Simulation summary

HSE06 gives the Ti-V-Mo-Co compound TiVMoCo in F$\bar{4}$3m a calculated band gap E$_g$ of 0.00 eV.
HSE06 predicts that the Mg-Ta-Pt compound Mg$_2$TaPt$_3$ in P4/mmm has a calculated band gap E$_g$ of 0.00 eV.